(100) facet of LiF, ligand transfer F* + SnCl4 → Cl* + SnFCl3, which hands Cl to a top Li atom (originally bonded to 5 F), periodic surface cell, 1.18 nm² in area; r2SCAN+rVV10 (remark: not checked against measurements); adsorption energy of the reactant in the initial state, negative when bound: -0.57 eV; ΔEr from isolated reactants to desorbed products: 0.62 eV
pristine monoclinic HfO2(001), surface Hf atom (bonded to 6 O; 0.9 Å below the adsorbate-free surface's top heavy atom) beside reacted HCOOH (split into CHO2 (on Hf) and H (on O)), at a coverage of 0.95/nm²; PBEsol ΔSCF on r2SCAN+rVV10 geometries (remark: its lab check passed, but had no case like this; the surface is metastable, as it has a lower form; other products may be lower; less sure for a transition metal in a compound); Hf 4f7/2 binding energy shift relative to the substrate peak: 0.04 eV
clean GaAs(110), reaction Te (adatom) + As (top layer) → Te (top layer) + As (adatom) (an adatom's exchange into the top layer), 1.35 nm² cell; rev-vdW-DF2//r2SCAN+rVV10 (remark: not checked against measurements); activation energy Ea: 0.73 eV; energy barrier of the reverse step: 0.60 eV
oxidative addition IrCl(CO)3(g) + SiH2Cl2(g) → Ir(SiH2Cl)Cl2(CO)3(g); ωB97X-D3(BJ); net charge on the Ir atom in reactant 1 by Hirshfeld partitioning: 0.00 e; length of the reacting Si–Cl bond in the second reactant: 2.04 Å; Mayer bond index for the Si-Cl bond that reacts in the second reactant: 1.18; Hirshfeld charge on Si in the second reactant: 0.35 e